half-Heusler TiCoSb by r2SCAN+SOC (remark: The undoped crystal's own electrons and holes change the coefficient by 10 μV/K or more up to 10¹⁸ per cm³ at 900 K, and the second set's often at heavier doping and lower temperature too. Those values hang on the gap, and on giving electrons and holes the same relaxation time. HSE06 gives these bands a gap of 1.40 eV) -> intrinsic carrier conc. (T = 600 K) 7.3e+15 per cm³, intrinsic carrier conc. (T = 900 K) 7.2e+17 per cm³
Ba3AlS4Cl (space group Pnma, No. 62) by r2SCAN+rVV10 and r2SCAN -> Fröhlich α (electrons) 3.02, electron polaron stabilization energy 88 meV, electron-polaron mass m_pol 1.5 m₀, hole Fröhlich parameter α_h 4.38, E_b (hole polaron) 130 meV, hole polaron effective mass 6.0 m₀
alpha-Zn3(PO4)2 (space group C2/c) by r2SCAN -> strongest IR peak position 944 1/cm, IR intensity of the most intense mode 1762 km/mol, sum of IR intensities 7864 km/mol, maximum polar-mode LO frequency ω_LO 1185 1/cm
Ba3YRhO6 (space group R-3c, No. 167) by r2SCAN -> r.m.s. amplitude of thermal vibration of O along the c-axis at T = 298 K 0.079 Å, 298 K rms displacement ⟨u_⊥c²⟩^(1/2) of oxygen atoms 0.087 Å